DFT results

NaCaCoF6 (space group P-31c) / r2SCAN+U / theoretical band gap Eg: 2.50 eV
O₆PtSc₂Zr (space group No. 65) / r2SCAN / theoretical band gap Eg: 1.35 eV
Ag₂MgSe₄Sn (space group No. 121) / r2SCAN+rVV10 / theoretical band gap Eg: 0.44 eV
FeO₄RbSi (space group No. 33) / r2SCAN+U / theoretical band gap Eg: 3.49 eV
Ru2MnAl (space group Fm-3m) / r2SCAN / theoretical band gap Eg: 0.00 eV
B₄Si₃ (space group No. 1) / r2SCAN / theoretical band gap Eg: 0.00 eV
O₂Si (space group No. 122) / HSE06 / theoretical band gap Eg: 7.74 eV; vs measured: O2Si (phase not stated): band gap 9.0 eV (300 K)
BHO₂ (space group No. 19) / HSE06 / theoretical band gap Eg: 9.19 eV
PdS₃Si (space group No. 51) / rev-vdW-DF2 / theoretical band gap Eg: 0.19 eV
beta-Ge₃N₄ / DD-r2SCANH with spin-orbit coupling / theoretical band gap Eg: 4.40 eV
ordered GeSe₀.₈S₀.₂ (space group No. 12) / HSE06+D3 / theoretical band gap Eg: 0.00 eV
AlNiSb (space group No. 216) / HSE06 / theoretical band gap Eg: 0.00 eV
ordered CdTe₀.₈₇₅Se₀.₁₂₅ (space group No. 216) / HSE06 / theoretical band gap Eg: 1.39 eV
La2SbO5 (space group Immm) / r2SCAN+rVV10 / theoretical band gap Eg: 0.00 eV
B₄₈Mn₃Si₈ (space group No. 6) / r2SCAN / theoretical band gap Eg: 0.00 eV
CMnMo (space group No. 33) / r2SCAN / theoretical band gap Eg: 0.00 eV
Pd₂S₃ (space group No. 59) / HSE06 with spin-orbit coupling / theoretical band gap Eg: 1.06 eV
BaCo₂O₃ (space group No. 43) / r2SCANh / theoretical band gap Eg: 3.01 eV
Cu₂O₂Zn (space group No. 19) / HSE06 / theoretical band gap Eg: 2.13 eV
MnGeTeO6 (space group P312) / r2SCAN+U+rVV10 / theoretical band gap Eg: 2.14 eV
ScZr3N5 (space group P-1) / r2SCAN / theoretical band gap Eg: 1.18 eV
LuMgO₆SnY (space group No. 146) / r2SCAN / theoretical band gap Eg: 4.27 eV
CFe₇Ta (space group No. 65) / r2SCAN / theoretical band gap Eg: 0.00 eV
H₂Ni₂O₃ (space group No. 166) / HSE06+D3 / theoretical band gap Eg: 4.83 eV
MgSi₃ (space group No. 14) / r2SCAN / theoretical band gap Eg: 0.17 eV
GaAlTe2 (space group I-42d) / r2SCANh / theoretical band gap Eg: 2.07 eV
ordered Hg₀.₅Cd₀.₅O (space group No. 12) / HSE06 / theoretical band gap Eg: 1.96 eV
Se₃Zr (space group No. 11) / HSE06 / theoretical band gap Eg: 1.04 eV; vs measured: optical gap 1.2 eV (Se3Zr type, optical absorption)
Ba₂CrMn₂O₂P₂ (space group No. 123) / HSE06 / theoretical band gap Eg: 1.22 eV
Na2PtZrO5 (space group Pnma) / r2SCAN / theoretical band gap Eg: 1.97 eV
AlB₃CoHO₈ (space group No. 42) / HSE06 / theoretical band gap Eg: 3.61 eV
NiO₆V₂ (space group No. 136) / r2SCAN+U / theoretical band gap Eg: 0.83 eV